Calculated properties

RPBE on rescaled PBEsol geometries gives an atomic I adsorbate on the (111)-oriented surface of Cu (Fm-3m) (hcp-hollow I, 3-fold coordinated by terrace Cu in the middle of a terrace 12.4 Å across, non-reconstructed (557) slab with close-packed A-type edges (square microfacets), 7.6 Å of step per I atom) (remark: not checked against measurements) a relative energy ΔE with respect to the most favorable terrace site of 0.03 eV.